Calculated properties

La2RhZn2 [C2/m] / r²SCAN / imaginary part of the interband dielectric function at 0.5 eV 67 / imaginary part of the interband dielectric function at 0.75 eV 52 / imaginary part of the interband dielectric function at 1 eV 42 / imaginary part of the interband dielectric function at 1.25 eV 31 / imaginary part of the interband dielectric function at 1.5 eV 26 / imaginary part of the interband dielectric function at 2 eV 14
Mg2Ir2In [Immm] / r²SCAN / imaginary part of the interband dielectric function at 3 eV 8.9 / imaginary part of the interband dielectric function at 5 eV 9.9
Sr4GaGe3 [Pmm2] / r²SCAN / imaginary part of the interband dielectric function at 0.5 eV 8.6 / imaginary part of the interband dielectric function at 0.75 eV 7.6 / imaginary part of the interband dielectric function at 1 eV 8.8 / imaginary part of the interband dielectric function at 1.25 eV 8.2 / imaginary part of the interband dielectric function at 1.5 eV 8.2 / imaginary part of the interband dielectric function at 2 eV 11
YPd7Bi2 [I4/mmm] / r²SCAN / imaginary part of the interband dielectric function at 0.5 eV 48 / imaginary part of the interband dielectric function at 0.75 eV 63 / imaginary part of the interband dielectric function at 1 eV 28 / imaginary part of the interband dielectric function at 1.25 eV 25 / imaginary part of the interband dielectric function at 1.5 eV 25 / imaginary part of the interband dielectric function at 2 eV 25
Ca2PdAu3Zn4 [P-4m2] / r²SCAN / imaginary part of the interband dielectric function at 3 eV 5.9 / imaginary part of the interband dielectric function at 5 eV 5.1
TcBe22 [Fd-3m] / r²SCAN / imaginary part of the interband dielectric function at 0.5 eV 54 / imaginary part of the interband dielectric function at 0.75 eV 38 / imaginary part of the interband dielectric function at 1 eV 28 / imaginary part of the interband dielectric function at 1.25 eV 28 / imaginary part of the interband dielectric function at 1.5 eV 25 / imaginary part of the interband dielectric function at 2 eV 21
ZrTi3Mo2 [P4/mmm] / r²SCAN / imaginary part of the interband dielectric function at 3 eV 17 / imaginary part of the interband dielectric function at 5 eV 11
Y2Pd3Ga4 [Cmce] / r²SCAN / imaginary part of the interband dielectric function at 3 eV 9.2 / imaginary part of the interband dielectric function at 5 eV 7.2
PdPt3Zn4 [I4/mmm] / r²SCAN / imaginary part of the interband dielectric function at 3 eV 9.8 / imaginary part of the interband dielectric function at 5 eV 6.7
ordered LaCoSn0.5Si0.5 [P4mm] / r²SCAN / imaginary part of the interband dielectric function at 3 eV 12 / imaginary part of the interband dielectric function at 5 eV 11
NiPdAg [P4/nmm] / r²SCAN / imaginary part of the interband dielectric function at 0.5 eV 64 / imaginary part of the interband dielectric function at 0.75 eV 49 / imaginary part of the interband dielectric function at 1 eV 39 / imaginary part of the interband dielectric function at 1.25 eV 31 / imaginary part of the interband dielectric function at 1.5 eV 21 / imaginary part of the interband dielectric function at 2 eV 15
Zr2NbB6 [P6/mmm] / r²SCAN / imaginary part of the interband dielectric function at 0.5 eV 34 / imaginary part of the interband dielectric function at 0.75 eV 26 / imaginary part of the interband dielectric function at 1 eV 25 / imaginary part of the interband dielectric function at 1.25 eV 24 / imaginary part of the interband dielectric function at 1.5 eV 19 / imaginary part of the interband dielectric function at 2 eV 17